DFT results

Q: What does HISS give for ZnTiO3 [P-1]?
A: The theoretical E$_{gap}$ is 5.97 eV.
Experimentally, ZnTiO3 (R-3) has a band gap of 3.06 eV.

Q: What does DFT-LDA give for TiSrBaSe$_4$ [#11] (remark: doubtful: it includes the strain energy of another functional's geometry)?
A: The E$_f$ is -1.75 eV atom⁻¹.

Task: estimate the r2SCAN meta-GGA result for InGa2AlSb4 [Cm].
Answer: hole eff. mass (directional harmonic avg.) 0.091 m0

Q: What does HSE06 hybrid DFT give for InAuMg$_2$Se$_4$ [#8]?
A: The cell volume per atom is 27.1 Å³/atom.